Computed values

* HfZr2PdNi3Sb4 (Pm), +1.6% biaxial strain in the (001) plane, other dimensions held: r²SCAN nearest-neighbor distance averaged over all atoms 2.614 Å, shortest Hf–X distance (X in the first shell) 2.693 Å, largest Hf–ligand distance in the first coordination shell 3.322 Å
* HfTiMo₂O₁₀ (P1̄, no. 2), in the HfZrMo₂O₁₀ lattice: r²SCAN nearest-neighbor distance averaged over all atoms 1.813 Å, mean Ti-site bond distance (CN = 6) 2.010 Å
* Cr₄InTe₈ (F4̄3m, no. 216), noncoplanar tetrahedral spin state: GGA-PBEsol nearest-neighbor distance averaged over all atoms 2.695 Å
* Cu₃Sn (P6₃/mmc, no. 194), applied [0001]–[112̄0] shear of +3%: r²SCAN nearest-neighbor distance averaged over all atoms 2.591 Å, shortest Cu–X distance (X in the first shell) 2.556 Å, largest Cu–ligand distance in the first coordination shell 2.970 Å
* TaAs2 (C2/m), +1.5% shear strain between [010] and [001]: r²SCAN nearest-neighbor distance averaged over all atoms 2.599 Å, shortest As–X distance (X in the first shell) 2.432 Å, largest As–ligand distance in the first coordination shell 2.893 Å
* V3NiN (Pm-3m), on the lattice of V3PtN: GGA-PBEsol nearest-neighbor distance averaged over all atoms 2.105 Å, mean Ni-site bond distance (CN = 12) 2.749 Å
* FeIr4Ni4 (I4/mmm), on the lattice of FeCo4Ni4: GGA-PBEsol nearest-neighbor distance averaged over all atoms 2.427 Å, mean Ir-site bond distance (CN = 12) 2.459 Å
* Sc5P4Sb (R-3m), on the lattice of Y5P4Sb: r²SCAN nearest-neighbor distance averaged over all atoms 2.843 Å, mean Sc-site bond distance (CN = 6) 2.894 Å
* Ce₃Co₂Zn₂ (C2/m, no. 12), in the La₃Co₂Zn₂ lattice: GGA-PBEsol nearest-neighbor distance averaged over all atoms 2.578 Å, first-shell ⟨d⟩ at the Ce site 3.058 Å
* HfTi₄S₁₀ (P3̄m1, no. 164), under biaxial strain of +3% in the (0001) plane, other dimensions fixed: r2SCAN+D3(BJ) nearest-neighbor distance averaged over all atoms 2.468 Å, shortest Hf–X distance (X in the first shell) 2.522 Å, largest Hf–ligand distance in the first coordination shell 2.522 Å
* Lu₃ScHfN₄ (Cm, no. 8), applied [010]–[100] shear of +4.5%: r²SCAN nearest-neighbor distance averaged over all atoms 2.229 Å, shortest Sc–X distance (X in the first shell) 2.183 Å, largest Sc–ligand distance in the first coordination shell 2.428 Å
* Fe₄Pt₃Ni₂ (C2/m, no. 12), in the Fe₄Pt₃Pd₂ lattice: GGA-PBEsol nearest-neighbor distance averaged over all atoms 2.602 Å, mean Ni-site bond distance (CN = 12) 2.673 Å
* open-framework Si (Si24) (Cmcm, no. 63), applied [010]–[100] shear of +3.38%: HSE nearest-neighbor distance averaged over all atoms 2.335 Å, shortest Si–X distance (X in the first shell) 2.333 Å, largest Si–ligand distance in the first coordination shell 2.372 Å
* YbBiO₄ (I4₁/amd, no. 141), in the YbVO₄ lattice: HSE nearest-neighbor distance averaged over all atoms 1.933 Å, mean Bi-site bond distance (CN = 4) 1.895 Å
* La₄ZnCdAs₈ (I4̄2m, no. 121), [100] axis strained by +1.5%, remaining dimensions unchanged: r²SCAN nearest-neighbor distance averaged over all atoms 2.785 Å, shortest La–X distance (X in the first shell) 3.033 Å, largest La–ligand distance in the first coordination shell 3.480 Å
* Si2N2O (Cmc21), +1.2% shear strain between [100] and [001]: HSE nearest-neighbor distance averaged over all atoms 1.661 Å, shortest O–X distance (X in the first shell) 1.622 Å, largest O–ligand distance in the first coordination shell 1.623 Å
* antiperovskite Sr3SnO (Pm-3m), +1.5% shear strain between [110] and [001]: r²SCAN nearest-neighbor distance averaged over all atoms 2.786 Å, shortest Sn–X distance (X in the first shell) 3.624 Å, largest Sn–ligand distance in the first coordination shell 3.663 Å
* AuPb (P2₁/m, no. 11), in the AuSn lattice: GGA-PBEsol nearest-neighbor distance averaged over all atoms 2.808 Å, mean Pb-site bond distance (CN = 6) 2.902 Å
* V₅Ru₄Co (P4/mmm, no. 123), under biaxial strain of -2.25% in the (001) plane, other dimensions fixed: r²SCAN nearest-neighbor distance averaged over all atoms 2.528 Å, shortest Co–X distance (X in the first shell) 2.480 Å, largest Co–ligand distance in the first coordination shell 2.926 Å
* V₄Fe₂NiPtSn₄ (I4̄, no. 82), in the Nb₄Fe₂NiPtSn₄ lattice: HSE nearest-neighbor distance averaged over all atoms 2.524 Å, mean V-site bond distance (CN = 10) 2.842 Å
* ZrTiIr (Imma, no. 74), under biaxial strain of +1% in the (001) plane, other dimensions fixed: r²SCAN nearest-neighbor distance averaged over all atoms 2.738 Å, shortest Ir–X distance (X in the first shell) 2.632 Å, largest Ir–ligand distance in the first coordination shell 3.195 Å
* NiSeO₃ (Pnma, no. 62), under biaxial strain of -4.5% in the (001) plane, other dimensions fixed: HSE (remark: not the ground state) nearest-neighbor distance averaged over all atoms 1.770 Å, shortest O–X distance (X in the first shell) 1.703 Å, largest O–ligand distance in the first coordination shell 1.716 Å
* LaMn₂Sn₂N (Cmmm, no. 65), in the LaMn₂Ge₂N lattice: GGA-PBEsol nearest-neighbor distance averaged over all atoms 2.290 Å, mean Sn-site bond distance (CN = 5) 2.502 Å
* Y₂Pd₂In (P4/mbm, no. 127), in the Np₂Pd₂In lattice: GGA-PBEsol nearest-neighbor distance averaged over all atoms 2.810 Å, mean Y-site bond distance (CN = 6) 2.922 Å